Calculated properties

hydroxylated bixbyite Y2O3(111), with 3.1 bridging OH per nm², after adsorbing 4.1 HF per nm², removal of one surface atom as YF3(g), 1.94 nm² cell / r2SCAN+rVV10 (remark: not checked against measurements; an upper bound) / lowest removal energy found among the sites, with any ligands supplied by the surface 6.54 eV
Si2Cl6 adsorption on Si(100)-2×1 with a single Cl on each atom of every dimer, coverage 0.85 per nm², intact / RPBE-D3//r2SCAN+rVV10 (remark: not checked against measurements) / binding energy to the surface (negative if bound) -0.34 eV
amorphous In-Ga-Zn oxide (In:Ga:Zn = 3:1:2), Zn atom (bonded to 4 O; 2.54 Å from the defect) at interstitial H (charge +1; as a hydroxyl; nearest metals Zn at 2.5 Å, In at 2.7 Å, Ga at 2.8 Å, Ga at 3.0 Å and In at 3.1 Å) / HSE06 on r2SCAN geometries (remark: such values missed their lab check; a learned potential made the glass; the structure isn't a minimum in HSE06; the sign means little, as η is near 1) / electric quadrupole interaction constant C_Q(⁶⁷Zn) 22.7 MHz
Ni-for-Ti substitution at the (011) twin interface in TiSi2 with the C54 structure, one solute atom per 1.13 nm², with a the shortest axis and c the longest / GGA-PBEsol (remark: not checked against measurements) / Rice-Wang change in cleavage work per impurity atom (negative when embrittling), impurity at its minimum-energy site on either cleaved surface -1.64 eV
gas-phase ion-pair formation e⁻ + BMe3(OH2) → BMe2(OH2)⁺ + CH3⁻ + e⁻ / B2GP-PLYP-D3(BJ)//ωB97X-D3(BJ) (remark: not checked against measurements) / thermodynamic threshold energy at 0 K 8.78 eV
1H-AlCaSi / r2SCAN + Boltzmann transport with electron-phonon scattering (remark: this method missed its lab check; the phonons aren't converged) / ρa(295 K), phonon-limited 35.8 uOhm cm / electron-phonon resistivity at 295 K along [001] 114 uOhm cm / phonon-limited electrical resistivity at 295 K from the direction-averaged conductivity 46.5 uOhm cm / electron mean free path λ at 295 K, from the ρλ product and the phonon-limited resistivity 3.86 nm
ZB GaN:Be (Be on 18.8% of cation sites, compensating V_N on 6.25% of N sites), stress-free, one quasi-random Ga39Be9N45 cell / LDA (remark: not checked against measurements) / energy difference from the wurtzite phase, E − E_wurtzite 41.6 meV per formula unit
Mo_4/graphene, unreacted with the surface / rev-vdW-DF2 (remark: the same calculation in r2SCAN+rVV10 missed its lab check) / energy of the heaped or upright form less the flat-lying form -0.68 eV
pristine Ru(0001), reaction TiBr4 → TiBr3* + Br*, 1.01 nm² cell, gas at 10 Pa / transition-state theory on optB88-vdW//r2SCAN+rVV10 (remark: r2SCAN+rVV10 missed its lab check on sticking probabilities; a higher saddle may lie on the way; other bonds change too) / decadic logarithm of the reverse reaction rate constant, k in s⁻¹, at 250 °C 10.2
α-Ga2O3 / PBEsol (partly with r2SCAN force constants) / frequency of the highest phonon mode 20.4 THz / directionally averaged slow transverse sound velocity 3.70 km s⁻¹ / speed of sound of the fast TA branch averaged over all directions 4.10 km s⁻¹ / compressional wave speed averaged over propagation directions 7.47 km s⁻¹
reaction cyclo[CH(SiI)CHCHCHCH]* → cyclo[CH(Si)CHCHCHCH]* + I* on Si-terminated hexagonal MoSi2(10-11) / RPBE//rev-vdW-DF2 (remark: not checked against measurements; the surface itself rearranges) / ΔE of reaction with adsorbates at infinite separation -0.48 eV
methylated amorphous SiO2 as a model for SiOCH, with 2.8 Si–CH3 nm⁻² and 1.4 OH nm⁻², bis(ethylcyclopentadienyl)ruthenium adsorbed on a full inhibitor layer of HCOOH (bound by HCOOH + OH* → CHO2* + H2O; 1.4 per nm²), 1.45 nm² cell / r2SCAN+rVV10 (remark: not checked against measurements; one patch of a glass that a learned potential made; the slab may have a lower form) / molecular adsorption energy (negative if bound) -0.68 eV
Mg in place of Ti paired with a vacancy of O at the 180° domain wall on (100) in tetragonal BaTiO3, with a and b clamped to SrTiO3, charge 0, defect at (0.5, 0.5, 0.5) and (0.5, 0.5, 0) of the non-polar parent's cell, one defect per 65 Å² of wall / PBEsol on r2SCAN+rVV10 geometries (remark: not checked against measurements; the defect partly reverses its neighbours) / defect binding energy at the domain wall, where positive values favour binding 0.033 eV / abs(ΔE) between the two domains 0.031 eV
the reaction Ni(CH2CHCH2)2(g) + 6 SiH2Cl2(g) → NiSi2(s) + 4 SiHCl3(g) + 2 CH3CHCH2(g) + 3 H2(g) / ωB97M-V with measured sublimation enthalpies and rev-vdW-DF2's formation energy of the solid (remark: this method missed its lab check) / reaction enthalpy ΔH at T = 298 K -3.81 eV
5-layer stack of MoS2 in AbA BcB CaC BcB CaC stacking, sites lettered from the bottom, anions in capitals / HSE06 on r2SCAN+rVV10 geometries (remark: not checked against measurements) / calculated bandgap 1.47 eV
amorphous InGaZnO4, O atom (neighbours In at 2.05 Å (which has 5 O), In at 2.06 Å (5 O), In at 2.19 Å (6 O)), defect-free, quenched sample 4, 1 eV broadening, energy scale calibrated to ZnO's measured peak / LAK with a full core hole on r2SCAN geometries (remark: such values missed their lab check; a learned potential made the glass) / O K-edge onset energy (σ = 0.25 Mb) 531.05 eV / center of gravity of the O K-edge absorption from 528 to 548 eV 538.22 eV / energy of the 1st of 4 peaks in the oxygen K-edge X-ray absorption spectrum 533.3 eV / O K-edge absorption peak energy (2nd of 4 peaks) 537.5 eV / energy of the 3rd of 4 peaks in the O K-edge XAS spectrum 539.4 eV / photon energy of the 4th of 4 absorption maxima at the oxygen K edge 544.5 eV